At the r2SCAN level, an O atom (bonded to 3 In and 1 Zn; 3.37 Å from the defect) at interstitial H (charge -1; as H on metal; nearest metals Zn at 1.6 Å, Ga at 2.0 Å, Zn at 3.0 Å, Zn at 3.1 Å and In at 3.2 Å) in amorphous InGaZnO₄ with a low mass density of 5.53 g cm⁻³ (remark: such values missed their lab check; a learned potential made the glass; usually not the lowest form at this charge) shows a quadrupole coupling C_Q of ¹⁷O of -2.00 MHz and a field-gradient asymmetry η of 0.38.
According to r2SCAN with semicore states, an O atom (bonded to 4 Ga at 1.87 to 2.32 Å) in glassy Ga₂O₃ (non-defective cell, melt-quench realization 1) (remark: such values missed their lab check; a learned potential made the glass; the sign means little, as η is near 1) has a quadrupole coupling C_Q of ¹⁷O of -2.24 MHz.
At the HSE06 on r2SCAN geometries level, an O atom (bonded to 3 In and 1 Ga; 3.00 Å from the defect) at interstitial H (charge -1; as a hydroxyl; nearest metals In at 2.4 Å, In at 2.5 Å, In at 2.9 Å, Ga at 2.9 Å and Ga at 3.3 Å) in amorphous In-Ga-Zn oxide (In:Ga:Zn = 3:1:1) (remark: such values missed their lab check; a learned potential made the glass; metals trap two of the electrons, and in HSE06 such forms are almost never as stable as charge +1) shows a quadrupole coupling C_Q of ¹⁷O of -2.26 MHz.
At the HSE06 on r2SCAN geometries level, an O atom (bonded to 1 Ga and 3 Zn at 1.85 to 2.07 Å) in non-crystalline In–Ga–Zn oxide with [In]:[Ga]:[Zn] = 1:1:4 (non-defective cell, melt-quench realization 1) (remark: such values missed their lab check; a learned potential made the glass) shows a quadrupole coupling C_Q of ¹⁷O of -2.54 MHz.
At the LAK on r2SCAN geometries level, an O atom (neighbours Ga at 1.88 Å (which has 4 O), Ga at 1.89 Å (4 O), In at 2.08 Å (5 O); 2.37 Å from the defect) at interstitial H (charge -1; as H on metal; nearest metals Ga at 1.7 Å, Ga at 2.2 Å, In at 2.3 Å, In at 2.9 Å and Ga at 3.1 Å) in amorphous indium-gallium oxide (1:1 In:Ga) (remark: such values missed their lab check; a learned potential made the glass; usually not the lowest form at this charge; includes a lasting rearrangement of the glass) shows a quadrupole coupling C_Q of ¹⁷O of 4.45 MHz and a field-gradient asymmetry η of 0.64.
According to r2SCAN, an O atom (bonded to 1 In, 2 Ga and 1 Zn; 3.98 Å from the defect) at interstitial H (charge +1; as a hydroxyl; nearest metals Zn at 2.6 Å, In at 2.6 Å, In at 2.8 Å, Zn at 2.8 Å and Ga at 3.0 Å) in non-crystalline In–Ga–Zn oxide with [In]:[Ga]:[Zn] = 1:1:2 (remark: such values missed their lab check; a learned potential made the glass) has a quadrupole coupling C_Q of ¹⁷O of -3.78 MHz and a field-gradient asymmetry η of 0.77.
According to HSE06 on r2SCAN geometries, an O atom (bonded to 3 In and 1 Ga at 1.88 to 2.65 Å) in non-crystalline In–Ga–Zn oxide with [In]:[Ga]:[Zn] = 2:1:1 (non-defective cell, melt-quench realization 6) (remark: such values missed their lab check; a learned potential made the glass) has a quadrupole coupling C_Q of ¹⁷O of 3.04 MHz.
According to LAK on r2SCAN geometries, an O atom (bonded to 1 In, 1 Ga and 1 Zn; 3.33 Å from the defect) at an O vacancy (charge 0; the missing O was bonded to 1 In, 2 Ga and 1 Zn; nearest metals Ga at 1.6 Å, In at 1.7 Å, Ga at 2.1 Å, Zn at 2.5 Å and Zn at 3.6 Å) in non-crystalline In–Ga–Zn oxide with [In]:[Ga]:[Zn] = 1:2:1 (remark: such values missed their lab check; a learned potential made the glass) has a quadrupole coupling C_Q of ¹⁷O of 4.29 MHz.
At the LAK on r2SCAN geometries level, an O atom (bonded to 1 Ga and 2 Zn; 2.72 Å from the defect) at an O vacancy holding one H (charge -1; as H on metal; the missing O was bonded to 4 Zn; nearest metals Zn at 1.7 Å, Zn at 2.1 Å, Zn at 2.2 Å, Zn at 2.7 Å and Ga at 3.1 Å) in amorphous Ga-Zn oxide (Ga:Zn = 1:5) (remark: such values missed their lab check; a learned potential made the glass; it may ionize in a larger cell; metals trap two of the electrons, and in HSE06 such forms are almost never as stable as charge +1) shows a quadrupole coupling C_Q of ¹⁷O of 4.16 MHz.
At the HSE06 on r2SCAN geometries level, an O atom (neighbours Ga at 1.86 Å (which has 4 O), Zn at 2.02 Å (4 O), Zn at 2.12 Å (4 O), Ga at 2.17 Å (4 O); 2.31 Å from the defect) at interstitial H (charge -1; as H on metal; nearest metals Ga at 1.6 Å, Zn at 1.8 Å, Zn at 2.8 Å, Ga at 2.9 Å and Ga at 2.9 Å) in amorphous gallium-zinc oxide (1:2 Ga:Zn) (remark: such values missed their lab check; a learned potential made the glass; usually not the lowest form at this charge) shows a quadrupole coupling C_Q of ¹⁷O of 1.43 MHz and a field-gradient asymmetry η of 0.23.
According to LAK on r2SCAN geometries, an O atom (bonded to 4 In at 2.10 to 2.18 Å) in amorphous In-Zn oxide (In:Zn = 1:1) (defect-free, quenched sample 2) (remark: such values missed their lab check; a learned potential made the glass; the sign means little, as η is near 1) has a quadrupole coupling C_Q of ¹⁷O of 1.45 MHz.
At the LAK on r2SCAN geometries level, an O atom (bonded to 2 In and 1 Zn at 1.96 to 2.07 Å) in non-crystalline In–Ga–Zn oxide with [In]:[Ga]:[Zn] = 3:1:2 (non-defective cell, melt-quench realization 4) (remark: such values missed their lab check; a learned potential made the glass) shows a quadrupole coupling C_Q of ¹⁷O of -3.92 MHz.
At the HSE06 on r2SCAN geometries level, an O atom (bonded to 1 In and 2 Ga; 3.54 Å from the defect) at an O vacancy holding one H (charge -1; as H on metal; the missing O was bonded to 3 In; nearest metals In at 1.4 Å, In at 2.1 Å, In at 2.3 Å, Zn at 2.9 Å and Zn at 3.3 Å) in amorphous In-Ga-Zn oxide (In:Ga:Zn = 4:2:3) (remark: such values missed their lab check; a learned potential made the glass; it may ionize in a larger cell; metals trap two of the electrons, and in HSE06 such forms are almost never as stable as charge +1) shows a quadrupole coupling C_Q of ¹⁷O of 5.61 MHz.
At the r2SCAN level, an O atom (bonded to 3 Ga at 1.87 to 1.93 Å) in non-crystalline In–Ga–Zn oxide with [In]:[Ga]:[Zn] = 2:2:1 (non-defective cell, melt-quench realization 8) (remark: such values missed their lab check; a learned potential made the glass) shows a quadrupole coupling C_Q of ¹⁷O of 5.97 MHz and a field-gradient asymmetry η of 0.51.
According to LAK on r2SCAN geometries, an O atom (bonded to 3 Ga; 2.67 Å from the defect) at an O vacancy (charge 0; the missing O was bonded to 3 Ga; nearest metals Ga at 1.4 Å, Ga at 1.6 Å, Ga at 2.3 Å, Ga at 3.4 Å and Zn at 3.4 Å) in amorphous gallium-zinc oxide (2:1 Ga:Zn) (remark: such values missed their lab check; a learned potential made the glass) has a quadrupole coupling C_Q of ¹⁷O of 5.29 MHz.